When a SrPtAs(11-20) slab (space group P-6m2) (8.5 Å film) is calculated with r²SCAN, the surface energy is 1.0 J/m².
When a Rb2GeClBr3(100) slab (space group Immm) (5.2 Å film) is calculated with r²SCAN, the surface energy is 0.1 J/m².
We ran HSE on the (100) surface of V7Ru (space group I4/mmm) (10.5 Å film) (remark: doubtful: it includes the strain energy of another functional's geometry) and found that its surface energy is 2.9 J/m².
We ran GGA-PBEsol on a HfTa3C2As2(11-20) slab (space group P3m1) (6.6 Å film) and found that its surface energy is 2.6 J/m².
When a CdNiF4(010) slab (space group Cmmm) (10.4 Å film) is calculated with PET-OMat-S (machine-learned potential), the surface energy is 0.5 J/m².
We ran GGA-PBEsol on a Sr2Ru3O8(110) slab (space group C2/m) (5.4 Å film) (remark: doubtful) and found that its surface energy is 0.8 J/m².
We ran HSE on a KRhSe2(10-10) slab (space group P-3m1) (16.5 Å film) and found that its surface energy is 0.5 J/m².
When the (11-20) surface of Zr2Ga (space group P63/mmc) (9.6 Å film) is calculated with HSE (remark: doubtful: it includes the strain energy of another functional's geometry), the surface energy is 1.7 J/m².